[DFT (r2SCAN)] LaCuGa3 (I4mm): mean Bader basin volume (La) = 22.3 Å³, mean Bader basin volume (Cu) = 16.6 Å³, mean Bader basin volume (Ga) = 18.8 Å³
[DFT (r2SCAN)] Ca2Au3In4Ge2 (Cmmm): mean Bader basin volume (Ca) = 15.4 Å³, mean Bader basin volume (Au) = 28.6 Å³, mean Bader basin volume (In) = 21.7 Å³, mean Bader basin volume (Ge) = 27.2 Å³
[DFT (r2SCAN)] Ba2CaAlSn2 (Ibam): mean Bader basin volume (Ba) = 34.1 Å³, mean Bader basin volume (Ca) = 16.1 Å³, mean Bader basin volume (Al) = 21.4 Å³, mean Bader basin volume (Sn) = 52.3 Å³
[r²SCAN+U] Li4FeW2SbO12 (P1): mean Bader basin volume (Li) = 3.0 Å³, mean Bader basin volume (Fe) = 7.5 Å³, mean Bader basin volume (W) = 8.5 Å³, mean Bader basin volume (Sb) = 8.7 Å³, mean Bader basin volume (O) = 13.0 Å³
[DFT (r2SCAN)] Y2HfPt2 (P4/mbm): mean Bader basin volume (Y) = 15.9 Å³, mean Bader basin volume (Hf) = 21.1 Å³, mean Bader basin volume (Pt) = 29.7 Å³
[DFT (r2SCAN)] YZrPd6 (P4/mmm): mean Bader basin volume (Y) = 13.2 Å³, mean Bader basin volume (Zr) = 12.5 Å³, mean Bader basin volume (Pd) = 17.8 Å³
[r²SCAN+U] NaPuO3 (Pnma): mean Bader basin volume (Na) = 8.4 Å³, mean Bader basin volume (Pu) = 14.8 Å³, mean Bader basin volume (O) = 15.1 Å³
[DFT (r2SCAN)] KNbB2O6 (Pmn21): mean Bader basin volume (K) = 21.9 Å³, mean Bader basin volume (Nb) = 9.0 Å³, mean Bader basin volume (B) = 1.6 Å³, mean Bader basin volume (O) = 16.9 Å³
[DFT (r2SCAN)] Y4SiPS2 (P2/m): mean Bader basin volume (Y) = 15.4 Å³, mean Bader basin volume (Si) = 32.4 Å³, mean Bader basin volume (P) = 30.6 Å³, mean Bader basin volume (S) = 28.7 Å³
[r²SCAN+U] LiCaWF8 (I-4): mean Bader basin volume (Li) = 3.1 Å³, mean Bader basin volume (Ca) = 11.4 Å³, mean Bader basin volume (W) = 8.9 Å³, mean Bader basin volume (F) = 13.7 Å³
[r²SCAN+rVV10] Cs2LiScBr6 (R-3m): mean Bader basin volume (Cs) = 37.6 Å³, mean Bader basin volume (Li) = 3.8 Å³, mean Bader basin volume (Sc) = 10.2 Å³, mean Bader basin volume (Br) = 37.5 Å³
[DFT (r2SCAN)] TaNb4Ni4P4 (I4/m): mean Bader basin volume (Ta) = 15.1 Å³, mean Bader basin volume (Nb) = 13.5 Å³, mean Bader basin volume (Ni) = 10.8 Å³, mean Bader basin volume (P) = 15.1 Å³
[DFT (r2SCAN)] LaMnRhSi2 (I-4m2): mean Bader basin volume (La) = 20.5 Å³, mean Bader basin volume (Mn) = 12.8 Å³, mean Bader basin volume (Rh) = 20.2 Å³, mean Bader basin volume (Si) = 17.7 Å³
[r²SCAN+rVV10] Fr6Te2Se (Immm): mean Bader basin volume (Fr) = 47.7 Å³, mean Bader basin volume (Te) = 64.3 Å³, mean Bader basin volume (Se) = 51.6 Å³
[DFT (r2SCAN)] ScZrZn6 (P-6m2): mean Bader basin volume (Sc) = 11.4 Å³, mean Bader basin volume (Zr) = 15.2 Å³, mean Bader basin volume (Zn) = 16.9 Å³
[DFT (r2SCAN)] La2Ir5P2 (P4/mmm): mean Bader basin volume (La) = 17.8 Å³, mean Bader basin volume (Ir) = 18.8 Å³, mean Bader basin volume (P) = 14.2 Å³
[r²SCAN+rVV10] C4H6N2O7SSr (P-1): mean Bader basin volume (Sr) = 16.4 Å³, mean Bader basin volume (C) = 6.1 Å³, mean Bader basin volume (O) = 17.0 Å³, mean Bader basin volume (N) = 15.0 Å³, mean Bader basin volume (H) = 1.9 Å³, mean Bader basin volume (S) = 20.3 Å³
[DFT (r2SCAN)] Cs2LiAlH6 (P-3m1): mean Bader basin volume (Cs) = 37.2 Å³, mean Bader basin volume (Li) = 3.5 Å³, mean Bader basin volume (Al) = 4.6 Å³, mean Bader basin volume (H) = 13.3 Å³
[DFT (r2SCAN)] bct Sn (I4/mmm): mean Bader basin volume (Sn) = 27.2 Å³
[DFT (r2SCAN)] Mg2Sn3O8 (P63mc): mean Bader basin volume (Mg) = 5.1 Å³, mean Bader basin volume (Sn) = 10.1 Å³, mean Bader basin volume (O) = 14.6 Å³
[DFT (r2SCAN)] GaSbF6 (C2/m): mean Bader basin volume (Ga) = 6.5 Å³, mean Bader basin volume (Sb) = 15.6 Å³, mean Bader basin volume (F) = 15.9 Å³
[DFT (r2SCAN)] MgRhPt2B (P4/mmm): mean Bader basin volume (Mg) = 5.7 Å³, mean Bader basin volume (Rh) = 17.9 Å³, mean Bader basin volume (Pt) = 20.8 Å³, mean Bader basin volume (B) = 5.4 Å³
[DFT (r2SCAN)] Sc2NiGe2 (C2/m): mean Bader basin volume (Sc) = 11.7 Å³, mean Bader basin volume (Ni) = 16.0 Å³, mean Bader basin volume (Ge) = 22.8 Å³
[DFT (r2SCAN)] Ru2MnGe (Fm-3m): mean Bader basin volume (Ru) = 15.6 Å³, mean Bader basin volume (Mn) = 9.6 Å³, mean Bader basin volume (Ge) = 12.4 Å³
[r²SCAN+rVV10] HgSnBi2 (R-3m): mean Bader basin volume (Hg) = 27.8 Å³, mean Bader basin volume (Sn) = 28.2 Å³, mean Bader basin volume (Bi) = 31.4 Å³
[r²SCAN+rVV10] LaAgTe2 (P-421m): mean Bader basin volume (Ag) = 25.4 Å³, mean Bader basin volume (La) = 22.9 Å³, mean Bader basin volume (Te) = 41.8 Å³
[r²SCAN+rVV10] Ba2AlSbTe5 (Cmc21): mean Bader basin volume (Ba) = 28.5 Å³, mean Bader basin volume (Al) = 9.1 Å³, mean Bader basin volume (Sb) = 25.4 Å³, mean Bader basin volume (Te) = 45.5 Å³
[r²SCAN+rVV10] C16H6O8Pb2 (C2/m): mean Bader basin volume (Pb) = 25.9 Å³, mean Bader basin volume (H) = 6.1 Å³, mean Bader basin volume (C) = 8.4 Å³, mean Bader basin volume (O) = 15.3 Å³
[DFT (r2SCAN)] Mn3Fe (Pmm2): mean Bader basin volume (Mn) = 13.7 Å³, mean Bader basin volume (Fe) = 14.4 Å³
[DFT (r2SCAN)] NaCrTiS4 (Cm): mean Bader basin volume (Na) = 9.9 Å³, mean Bader basin volume (Cr) = 9.5 Å³, mean Bader basin volume (Ti) = 8.7 Å³, mean Bader basin volume (S) = 28.0 Å³
[DFT (r2SCAN)] cristobalite-type BAsO4 (I-4): mean Bader basin volume (B) = 1.1 Å³, mean Bader basin volume (As) = 7.4 Å³, mean Bader basin volume (O) = 15.0 Å³
[r²SCAN+rVV10] K2Cd3SnP4 (Cm): mean Bader basin volume (K) = 21.2 Å³, mean Bader basin volume (Cd) = 21.6 Å³, mean Bader basin volume (Sn) = 22.9 Å³, mean Bader basin volume (P) = 31.2 Å³